Task: estimate the DFT (r2SCAN) result for YAlTe3 in Ama2.
Answer: strain at the best simple match to 4H-SiC(0001) 24.3 %